Computed values

HSE06 hybrid DFT predicts that the (010) surface of NaLi2AsO4 [Pmn21] (10.4 Å film) has an ionization potential of 7.37 eV. TM predicts that the Ag_{Zn} defect (site 1 of 3) in Mg₂Zn₅O₇ [C2/m, No. 12] (1 in 15) (remark: doubtful: it includes the strain energy of another functional's geometry) has a substitution energy of 3.43 eV. DFT (PBEsol) predicts that CrIrGa₂ [Fm3̄m, No. 225] has a calculated energy gap of 0.00 eV. HISS gives B₂NP [P4̄m2, No. 115] a calculated minimum direct band gap of 2.692 eV. HSE06 hybrid DFT gives the BaPdAg₂Ga₄(101̄0) surface [R3̄m, No. 166] (3.8 Å film) (remark: doubtful: it includes the strain energy of another functional's geometry) a surface energy of 0.79 J m-2. DFT (PBEsol) gives the Zr_{Hf}[0] defect in Hf₂ZrFe₄Ge₄ [C2/m, No. 12] (33-atom cell) an electronic density of states near the Fermi level (within about 0.4 eV) of 0.808 states/eV per atom, a spin polarisation of the electronic states near the Fermi level of -30.22 %, a net μ_spin per cell of 15.09 μ_B and a maximum site-projected spin moment of 1.766 μ_B. PBEsol+SOC predicts that UWN₄ [P4/mmm, No. 123] has an electronic density of states near the Fermi level (within about 0.4 eV) of 0.480 states/eV per atom. DFT (PBEsol) predicts that a neutral Sn interstitial in Ba2Mg4Sn3Ge [P-4m2] (30-atom cell) has an electronic density of states near the Fermi level (within about 0.4 eV) of 0.240 states/eV per atom. PBEsol+DMFT gives the NiAlP(110) surface [F4̄3m, No. 216] (7.7 Å film) a calculated energy gap of 0.00 eV. DFT (PBEsol) predicts that the (11-20) surface of Pt2Zn4AlSi [P-6m2] (8.4 Å film) has a workfunction of 4.70 eV. HSE06 hybrid DFT gives the BaCdBiF(100) surface [P4/nmm, No. 129] (6.9 Å film) a calculated minimum direct band gap of 0.629 eV. r2SCAN+D3(BJ) predicts that a sheet of TiSn3S3Se5 [Pm] (1 layer) has a formation energy per atom of -0.60 eV/atom. r2SCAN+rVV10 gives an atomically thin sheet of molybdenum(IV) telluride [P6̄m2, No. 187] (3 layers) (remark: doubtful) an ionization potential of 5.05 eV. In experiments on MoTe2 (P63/mmc), the ionisation energy is 4.9 eV ((0001) face, photoemission). DFT (PBEsol) gives ordered Mg₀.₁Cd₀.₁Hg₀.₈S₀.₈Se₀.₂ [C2, No. 5] a formation energy per atom of -0.34 eV/atom. r2SCAN meta-GGA predicts that the V_{Ag}[0] defect in Pd₅Ag₂Bi [C2/m, No. 12] (32-atom cell, from the pure elements) has a formation energy of 1.38 eV. BEEF-vdW gives CeOs₂Si₂ [I4/mmm, No. 139] a formation energy per atom of -0.70 eV/atom. HSE06 hybrid DFT gives ordered Sn₀.₂₅Si₀.₇₅ [P4̄m2, No. 115] a calculated largest gap near EF of 0.744 eV and a calculated HOMO-LUMO gap of 0.744 eV. r2SCAN+SOC predicts that IrCuZnGa [I4̄m2, No. 119] has a formation energy per atom of -0.25 eV/atom. HSE03 predicts that V₉W [P2₁/m, No. 11] has a calculated energy gap of 0.00 eV. HSE06 hybrid DFT gives the (100) surface of CrB [Cmcm] (8.7 Å film) a workfunction of 4.32 eV. Measurements on CrB (Cmcm) find a work function of 3.03 eV (298 K). PET-OMat-S+D3(BJ) (machine-learned potential) predicts that ordered In₀.₆Ga₀.₂Al₀.₂As₀.₂Sb₀.₈ [Pm, No. 6] has a formation energy per atom of -0.06 eV/atom. DFT (PBEsol) gives ordered Cd₀.₃₇₅Hg₀.₅Zn₀.₁₂₅S [Pm, No. 6] a calculated largest gap near EF of 0.246 eV and a calculated HOMO-LUMO gap of 0.246 eV. vdW-DF predicts that the MgCd₂SSe₂(100) surface [Imm2, No. 44] (12.6 Å film) (remark: doubtful: it includes the strain energy of another functional's geometry) has a surface energy of 0.47 J m-2. HSE06 hybrid DFT predicts that P substituting for S (3-fold site) in Ag2Cr2SiS6 [C2/m] (1 in 18) (remark: not the ground state) has a calculated largest gap near EF of 0.692 eV, a calculated HOMO-LUMO gap of 0.692 eV, a net μ_spin per cell of 17 μ_B and a maximum site-projected spin moment of 3.035 μ_B.